Computed values

hydroxylated α-cristobalite SiO2(101) (single silanols, 4.9 OH/nm²), band of the rock of CH3 bonded to O (4 modes per cell) at the reacting site after the step O-Hf(OMe)3* → O-HfH(OMe)2* + H2C=O (earlier: Hf(OMe)4 monomer binds at O-H and loses OMe as MeOH), cell covering 1.6 square nanometres by rev-vdW-DF2 (remark: such values missed their lab check in r2SCAN+rVV10; the product may have lower forms) => mean harmonic wavenumber weighted by IR intensity 1139 cm-1